Simulation summary

| Crystal | Symmetry | System | Theory | Remark | Result |
|---|---|---|---|---|---|
| phenacite-type Ge3N4 | - | +2.25% uniaxial strain along [1-100], other dimensions held | GGA-PBE | - | energy relative to the unstrained cell 5.147 meV/atom; uniaxial stress, positive in tension 5.619 GPa |
| HfCl4 | P2/c | +0.5% uniaxial strain along [001] | PET-OMAD-S+D3(BJ) (machine-learned potential) | - | energy relative to the unstrained cell 0.077 meV/atom; uniaxial stress, positive in tension 0.185 GPa |
| TiWO4 | Cmmm | -1.5% biaxial strain in the (100) plane | SevenNet-0 (machine-learned potential) | doubtful: it relaxed to a cell whose proportions differ from the given one's by over 8% | energy relative to the unstrained cell 7.999 meV/atom; mean in-plane stress, positive in tension -7.399 GPa |
| alpha-CsSnI3 | Pm-3m | +2.4% uniaxial strain along [111], other dimensions held | GGA-PBEsol | doubtful | energy relative to the unstrained cell 1.864 meV/atom |
| rock-salt FeO | - | +1.5% uniaxial strain along [111] | CHGNet 0.3.0 (machine-learned potential) | - | energy relative to the unstrained cell 0.289 meV/atom; uniaxial stress, positive in tension 0.749 GPa |
| α-quartz SiO2 | P3221 | +3% biaxial strain in the (0001) plane, other dimensions held | Tersoff (force field) | - | energy relative to the unstrained cell 12.54 meV/atom; mean in-plane stress, positive in tension 4.766 GPa |
| marcasite-type FeSe2 | Pnnm | +2.4% uniaxial strain along [010], other dimensions held | DFT-LDA | doubtful | energy relative to the unstrained cell 9.203 meV/atom; uniaxial stress, positive in tension 7.561 GPa |
| Hf2ZrTiO8 | P-42m | +1.6% uniaxial strain along [100], other dimensions held | MACE-MPA-0+D3(BJ) (machine-learned potential) | - | energy relative to the unstrained cell 3.347 meV/atom; uniaxial stress, positive in tension 5.927 GPa |